First-principles data

crystal & space group & case & method & remark & result \\
\hline
tetragonal BeZnGa$_{4}$SnGeP$_{8}$ & P$\bar{4}$2$_{1}$m, #113 & (104) face & r2SCAN & - & E$_{surf}$ 0.98 J/m2 \\
I41/amd TiO2(101) on Fm-3m K2Pt(110) & - & - & r2SCAN+rVV10 with HSE06 band edges & - & hole barrier from the film into the substrate -2.38 eV; electron barrier from the substrate into the film -0.615 eV \\
Pt3Ir on amorphous SiO2 & - & - & r2SCAN with HSE06 band edges & a learned potential made the glass; doubtful & p-SBH 4.09 eV \\
orthorhombic Mg$_{7}$Zn$_{8}$In$_{5}$N$_{5}$S$_{15}$ & Pmc2$_{1}$, #26 & - & r2SCAN & - & G-modulus 32 GPa; elastic modulus 86 GPa \\
orthorhombic CuSe$_{2}$(010)/SnSe(100) (Pnma) interface & - & - & r2SCAN+rVV10 & this method failed a lab check: work of separation & work of separation 0.374 J/m2 \\
hexagonal Hf$_{3}$InC$_{2}$ & P6$_{3}$/mmc, #194 & - & r2SCAN & - & D$_{calc}$ 11.74 g/cm3; energy relative to competing phases -9 meV per atom; cohesive energy of the solid 7.05 eV/atom; N(E$_{F}$) 0.23 per eV per atom \\
cubic LiCl(100)/cubic MgS(100) interface & - & - & r2SCAN+rVV10 & - & work of separation 0.831 J/m2; d$_{min}$ (film–substrate) 2.51 angstrom; potential step due to the interface dipole -0.615 eV \\
trigonal La$_{2}$O$_{3}$(0001)/rhombohedral YOF(0001) interface, coincidence cell 3 & - & - & r2SCAN+rVV10 & - & work of separation 0.593 J/m2; d$_{min}$ (film–substrate) 2.34 angstrom; potential step due to the interface dipole 0.362 eV \\
trigonal TiTe$_{2}$(0001) contact on cubic CsH(100) & - & - & r2SCAN+rVV10 with HSE06 band edges & this method failed a lab check: a barrier's change between two metals on one substrate & n-SBH 2.79 eV; p-SBH 0.435 eV \\
Ir(001) coating on Sr-ended SrZrO$_{3}$(010) & - & - & r2SCAN+rVV10 & this method failed a lab check: a work of adhesion's change between two substrates & work of separation 1.41 J/m2; metal–substrate work of adhesion W$_{a}$ (not exceeding 2σ_metal) 1.41 J/m2; Young's contact angle 127 ° \\
cubic NaBr(100)/cubic perovskite RbGeI$_{3}$(100) interface & - & - & r2SCAN+rVV10 & - & work of separation 0.196 J/m2; d$_{min}$ (film–substrate) 3.04 angstrom; potential step due to the interface dipole -0.446 eV \\
orthorhombic TiRu$_{6}$Si$_{5}$ & Cmmm, #65 & - & r2SCAN & - & volume per atom 12.6 Å^3/atom \\
orthorhombic ZnMnO$_{2}$ & Pna2$_{1}$, #33 & - & HSE06 & - & computed direct band gap 2.19 eV \\
W(110) coating on LiF(110) & - & - & r2SCAN+rVV10 with HSE06 band edges & - & n-SBH 5.20 eV \\
rutile-type IrO$_{2}$(110)/rhombohedral HgIn(11$\bar{2}$0) interface & - & - & r2SCAN+rVV10 & - & work of separation 2.13 J/m2; d$_{min}$ (film–substrate) 2.13 angstrom; contact potential across the interface 2.04 eV \\
cubic RbF(100)/orthorhombic CaZrO$_{3}$(001) interface, coincidence cell 2 & - & - & r2SCAN+rVV10 & - & work of separation 0.535 J/m2; d$_{min}$ (film–substrate) 2.22 angstrom; potential step due to the interface dipole -2.83 eV \\
cubic LiCl(100)/hexagonal AlN(10$\bar{1}$0) interface & - & - & r2SCAN+rVV10 & - & work of separation 1.01 J/m2; d$_{min}$ (film–substrate) 1.93 angstrom; potential step due to the interface dipole -0.816 eV \\
orthorhombic Hf$_{3}$N$_{2}$ & Immm, #71 & partner: GaN(10-10), face: (0 0 1) & r2SCAN+rVV10 with HSE06's edges & - & r2SCAN+rVV10 n-type SBH with GaN(10$\bar{1}$0) using band edges from HSE06 1.41 eV; p-type Schottky barrier height on GaN(10$\bar{1}$0) (r2SCAN+rVV10 with HSE06 band edges) 1.84 eV \\
cubic BAs(111)B/zircon-type ZrSiO$_{4}$(100) interface & - & - & r2SCAN+rVV10 & - & work of separation 0.919 J/m2; d$_{min}$ (film–substrate) 1.35 angstrom; potential step due to the interface dipole 1.20 eV \\
Ta6C2N & P-31m & partner: Cu(111) & r2SCAN+rVV10 & - & work of adhesion to Cu(111) (r2SCAN+rVV10) 4.56 J/m2 \\
tetragonal InZrTe & P4/nmm, #129 & - & r2SCAN & - & heat of formation -0.69 eV/atom \\
ferroelectric orthorhombic HfO$_{2}$(100)/trigonal SrZn$_{2}$P$_{2}$(0001) interface & - & - & r2SCAN+rVV10 & - & work of separation 0.699 J/m2; d$_{min}$ (film–substrate) 2.03 angstrom; potential step due to the interface dipole -0.584 eV \\
amorphous SiO2/HfO2 with an oxide layer of 75% Zr and 25% Mg & - & - & r2SCAN & a learned potential made the glass & thickness added by the inserted layer 2.31 angstrom; E$_{form}$ per cation w.r.t. crystalline oxide 0.310 eV \\
face-centered cubic Al(111) contact on hexagonal WSe$_{2}$(0001) & - & - & r2SCAN+rVV10 with HSE06 band edges & this method failed a lab check: a barrier's change between two metals on one substrate & n-SBH 0.631 eV; p-SBH 0.785 eV \\